DFT results

r2SCAN+SOC predicts that a (100) slab of VIr5 in Cmmm, No. 65 (5.7 Å film) has a density of electronic states g(E) within roughly 0.2 eV on either side of the Fermi level of 1.132 states/eV per atom.
PBEsol predicts that TiCu2Al in P6_3/mmc, No. 194 has a density of electronic states g(E) within roughly 0.4 eV on either side of the Fermi level of 0.461 states/eV per atom.
vdW-DF-cx predicts that IrCuAl2 in Fm-3m has a density of electronic states g(E) within roughly 0.4 eV on either side of the Fermi level of 0.372 states/eV per atom.
r2SCAN predicts that a (11-20) slab of AgCu2 in P-3m1, No. 164 (6.7 Å film) has a surface energy γ of 1.26 J/m2.
rVV10 predicts that Nb2WMoSe8 in P3m1, No. 156 has a density of electronic states g(E) within roughly 0.4 eV on either side of the Fermi level of 0.419 states/eV per atom.
MACE-MPA-0 (machine-learned potential) gives Ge3SiC in Cm, No. 8 (remark: without LO-TO splitting) a highest-frequency Γ mode without LO–TO splitting of 558 cm-1.
r2SCAN gives MgYCo2Cu2 in Imm2, No. 44 a density of electronic states g(E) within roughly 0.4 eV on either side of the Fermi level of 0.647 states/eV per atom, a DOS spin polarization near E_F of -29.38 % and a max. atomic spin moment m_s of 1.350 Bohr magnetons.
rVV10 gives Y substituting for Sn in α-SnO in P4/nmm (1 in 16) a density of electronic states g(E) within roughly 0.4 eV on either side of the Fermi level of 0.120 states/eV per atom.
PBEsol predicts that Ti at the Hf position in HfMoGa6 in P4/mmm, No. 123 (1 in 4) has a substitutional energy of -0.04 eV.
HSE06 predicts that a (010) slab of laurionite-type BaHOCl (7.1 Å film) has a VBM depth below vacuum of 6.38 eV.
HSE06 predicts that InGaBAs3 in P1 has a calculated widest DOS gap near the Fermi level E_F of 0.614 eV and a calculated energy of the lowest unoccupied state relative to the highest occupied state of 0.614 eV.
r2SCAN+rVV10 predicts that PbGeSn2Se3Te in Amm2, No. 38 (remark: doubtful: the cell and its end members may not have kept one structure) has an energy of mixing ΔE_mix (reference states: Pb2Sn2Se3Te and Ge2Sn2Se3Te, both in space group Amm2) of -4.240 meV atom⁻¹.
PBEsol gives AlB5P4As2 in P3m1, No. 156 a density of electronic states g(E) within roughly 0.4 eV on either side of the Fermi level of 0.113 states/eV per atom.
r2SCAN predicts that a neutral N-on-C antisite in Ti2TaC2N in P-3m1 (24-atom cell) has a density of electronic states g(E) within roughly 0.4 eV on either side of the Fermi level of 0.352 states/eV per atom.
HSEsol predicts that a (110) slab of Y2PtAg in P4/mmm, No. 123 (5.0 Å film) has a calculated band-gap energy of 0.00 eV.
MACE-MPA-0 (machine-learned potential) gives Li at the Mg position in MgPt3 in Cmmm, No. 65 (1 in 8) a substitutional energy of 0.40 eV.